Computed values

PBEsol on r2SCAN+rVV10 geometries predicts that a shorted capacitor of polar (Pca21) Hf0.5Zr0.5O2 (001) between Ta-ended TaN(111) electrodes (8 cation planes thick, ordered alloy, rock-salt TaN strained to fit the film, abrupt single-domain model, polarization counted from cubic fluorite, with 1/2 O removed and 1/2 F added for each outermost cation at its top interface, polarized away from the top interface) (remark: not checked against measurements) has an out-of-plane electric field in the film (negative if it opposes the polarization) of 2.9 MV/cm.

LDA on r2SCAN+rVV10 geometries predicts that a shorted capacitor of wurtzite AlN (0001) between Pt(111) electrodes (8 cation planes thick, fcc Pt strained to fit the film, abrupt single-domain model, with 1 N removed and 1 O added for each outermost cation at its top interface, polarized away from the top interface) (remark: not checked against measurements; an electrode reconstructed) has an out-of-plane electric field in the film (negative if it opposes the polarization) of 3.4 MV/cm.

PBEsol on r2SCAN+rVV10 geometries gives a short-circuited Mo(110)/Hf₀.₅Zr₀.₅O₂(001)/Mo(110) capacitor with a polar Pca2_1 film (8 cation planes thick, ordered alloy, bcc Mo strained to fit the film, abrupt single-domain model, polarization counted from cubic fluorite, with 1/2 O added and 1/2 H added for each outermost cation at its top interface, polarized away from the top interface) (remark: not checked against measurements) an out-of-plane electric field in the film (negative if it opposes the polarization) of -1.2 MV/cm.

PBEsol on r2SCAN+rVV10 geometries predicts that a short-circuited W(110)/Hf₀.₅Zr₀.₅O₂(001)/W(110) capacitor with a polar Pca2_1 film (8 cation planes thick, ordered alloy, bcc W strained to fit the film, single domain, polarization counted from cubic fluorite, with Ga in place of all the outermost cations and 1/2 O removed for each outermost cation at its top interface, polarized away from the top interface) (remark: not checked against measurements; an interface reacted) has an out-of-plane electric field in the film (negative if it opposes the polarization) of -4.7 MV/cm.

LDA on r2SCAN+rVV10 geometries predicts that a shorted capacitor of wurtzite Al0.67Sc0.33N (0001) between Mo(110) electrodes (8 cation planes thick, ordered alloy with zigzag chains of the rarer cation, at -1% biaxial strain, bcc Mo strained to fit the film, abrupt single-domain model) (remark: not checked against measurements; the electrode is strained by up to 5.3%) has an out-of-plane electric field in the film (negative if it opposes the polarization) of -0.6 MV/cm.

RPBE on r2SCAN+rVV10 geometries predicts that the short-circuited TiN(111)/Pca2_1-ZrO₂(001)/TiN(111) heterostructure with each electrode terminated by its Ti plane (8 cation planes thick, rock-salt TiN strained to fit the film, abrupt single-domain model, polarization counted from cubic fluorite, with 1/2 N added for each outermost cation at its top interface, polarized toward the top interface) (remark: not checked against measurements) has an out-of-plane electric field in the film (negative if it opposes the polarization) of -2.1 MV/cm.

RPBE on r2SCAN+rVV10 geometries predicts that a shorted capacitor of tetragonal (P4mm) BaTiO3 (001) on SrO-ended SrRuO3(001) and under SrO-ended SrMoO3(001) (17 cation planes thick, ending in TiO2, cubic perovskite SrRuO3 and cubic perovskite SrMoO3 strained to fit the film, abrupt single-domain model, polarized away from the top interface) (remark: not checked against measurements; sensitive to the k-mesh; sensitive to spin; a band edge is near the Fermi level in r2SCAN+rVV10, so carriers may spill into the film) has an out-of-plane electric field in the film (negative if it opposes the polarization) of -0.8 MV/cm.

RPBE on r2SCAN+rVV10 geometries gives a shorted capacitor of polar (Pca21) ZrO2 (001) between W(110) electrodes (8 cation planes thick, bcc W strained to fit the film, abrupt single-domain model, polarization counted from cubic fluorite, with 1 O removed for each outermost cation at its top interface, polarized toward the top interface) (remark: not checked against measurements) an out-of-plane electric field in the film (negative if it opposes the polarization) of -4.5 MV/cm.

PBEsol on r2SCAN+rVV10 geometries gives a monoclinic P21/c Hf₀.₅Zr₀.₅O₂ (001) film sandwiched between short-circuited Pt(110) electrodes (8 cation planes thick, ordered alloy, clamped to the polar phase's lattice, twofold axis a along the polar phase's long axis, fcc Pt strained to fit the film, abrupt single-domain model) (remark: not checked against measurements; the electrode is strained by up to 5.7%; an electrode reconstructed) an out-of-plane electric field in the film (magnitude) of 0.0 MV/cm.

TASK on r2SCAN+rVV10 geometries predicts that the short-circuited TiN(111)/Pca2_1-HfO₂(001)/TiN(111) heterostructure with each electrode terminated by its Ti plane (10 cation layers thick, TiN (NaCl structure) strained to the film's in-plane lattice, single-domain state, abrupt interfaces, polarization zero at cubic fluorite) (remark: not checked against measurements) has an out-of-plane electric field in the film (negative if it opposes the polarization) of 0.3 MV/cm.

PBEsol on r2SCAN+rVV10 geometries gives a short-circuited IrO₂(101)/ZnO(0001)/IrO₂(101) capacitor with a wurtzite film and O-terminated electrodes (8 cation planes thick, rutile IrO2 strained to fit the film, abrupt single-domain model) (remark: not checked against measurements; sensitive to spin; a band edge is near the Fermi level in r2SCAN+rVV10, so carriers may spill into the film) an out-of-plane electric field in the film (negative if it opposes the polarization) of -3.3 MV/cm.

PBEsol on r2SCAN+rVV10 geometries predicts that a shorted capacitor of polar (Pca21) Hf0.5Zr0.5O2 (111) between Rh(111) electrodes (6 cation planes thick, ordered alloy, fcc Rh strained to fit the film, abrupt single-domain model, polarization counted from cubic fluorite, with 1/2 N added for each outermost cation at its top interface, polarized away from the top interface) (remark: not checked against measurements) has an out-of-plane electric field in the film (negative if it opposes the polarization) of -2.9 MV/cm.